Computed values

DFT (PBEsol) run on metallic rhodium [Fm-3m], randomly distributed substitutional In on Rh sites, 2.9 per 100 lattice sites finished: typical d_NN(In–In) = 4.19 angstrom, typical d_NN(In→Rh) = 2.69 angstrom, typical d_NN(Rh–Rh) = 2.64 angstrom
r²SCAN+rVV10 run on SiO2(101) (α-cristobalite, 4.9 single silanols/nm²), band of the bend of OH bonded to Si and Sn (one mode per cell) at the reacting site before the step Sn-O-H* + HfCl4 → Sn-O-HfCl3* + HCl (earlier: SnCl4 binds at O-H and loses Cl as HCl, then H2O replaces the grafted group's Cl with OH, releasing HCl (three times)), 1.6 nm² cell (remark: such values missed their lab check in r2SCAN+rVV10) finished: band position (harmonic approximation) = 1021 1/cm
DFT (r2SCAN) run on 4H-carborundum [P6_3mc], (O_C–Ti_Si) defect complex, 4H polytype, charge +2, on the C site with 4 Si at 1.88 to 1.90 Å and the Si site with 4 C at 1.88 to 1.89 Å, atom: Ti with 3 C at 1.97 to 2.01 Å and 1 O at 2.05 Å, part of the defect finished: ground-state Bader charge of Ti = 1.79 e
DFT (r2SCAN) run on TaSi2 [P6222], Zr on Si's site (remark: not checked against measurements) finished: dissolution energy of Zr with elemental bulk Zr and Si as reference states = 2.03 eV
rev-vdW-DF2 run on adsorbate-free Co(0001) surface, ordered monolayer of the thiol C6H5F9S (R-SH → RS* + ½ H2, R = 1H,1H,2H,2H-perfluorohexyl), 3.17 molecules per nm², 1 per cell (remark: this kind of calculation missed its lab check; such tilts were far too large) finished: tail tilt angle θ from the surface normal = 40 deg
PBEsol on r²SCAN geometries run on tungsten monocarbide [P-6m2], K_W, rich limits set by the pure elements or spontaneous vacancies, ignoring other compounds (remark: not checked against measurements; may not be converged with the cell's size) finished: K impurity formation energy in the W-rich limit, referenced to bulk K = 11.03 eV, K impurity formation energy in the C-rich limit, referenced to bulk K = 10.54 eV
r²SCAN molecular dynamics run on tungsten disulphide, S PKA, 2H polytype, bonded to 3 W, 150-atom cell at 0 K, at r2SCAN+rVV10's lattice, kicked along [-0.11 -0.89 1 -0.55], 104° from pointing at a bonded neighbour, on a line that passes 1.1 Å from the S atom 4.7 Å ahead, one trajectory after a recoil of 15.7 eV finished: PKA displacement at t = 3.49 fs = 0.34 angstrom, PKA displacement at t = 5.87 fs = 0.56 angstrom, PKA displacement at t = 8.33 fs = 0.78 angstrom, PKA displacement at t = 12.22 fs = 1.12 angstrom, PKA displacement at t = 17.84 fs = 1.56 angstrom, PKA displacement at t = 27.2 fs = 2.23 angstrom
r²SCAN ΔSCF on r²SCAN+rVV10 geometries run on TiN(100) (clean surface), N atom (bonded to H, and to Ti of the surface) of intact adsorbed NH, coverage 0.86 per nm² (remark: its lab check passed, but had no case like this; a bond of the surface opens) finished: N 1s binding energy (referenced to the Fermi level, calibrated to one measured line) = 395.89 eV, E_B(N 1s) − E_B(substrate N 1s) = -1.33 eV, initial-state N 1s chemical shift referenced to the substrate signal = -1.75 eV, N 1s final-state shift vs. the substrate line = 0.42 eV